{"formula": "half-Heusler HfPtGe", "sg": "F-43m", "case": "+2.4% biaxial strain in the (111) plane", "xc": "r2SCAN", "lattice constant a [Å]": 6.191, "density [g/cm³]": 12.51, "mean distance to the nearest neighbour [Å]": 2.630, "shortest distance from Ge to its first shell of neighbours [Å]": 2.622, "longest distance from Ge to its first shell of neighbours [Å]": 2.700, "strain normal to the (111) plane [%]": -1.754}
{"formula": "rutile GeO2", "sg": "P42/mnm", "case": "-1% biaxial strain in the (110) plane", "xc": "r2SCAN", "lattice constant a [Å]": 4.400, "lattice constant c [Å]": 2.849, "density [g/cm³]": 6.301, "mean distance to the nearest neighbour [Å]": 1.870, "shortest distance from Ge to its first shell of neighbours [Å]": 1.864, "longest distance from Ge to its first shell of neighbours [Å]": 1.913, "observed": "unstrained GeO2 (C4 (rutile) type, P42/mnm): a = 4.4, c = 2.87 Å; unstrained GeO2 (tetragonal, P42/mnm): density = 6.229 g/cm³"}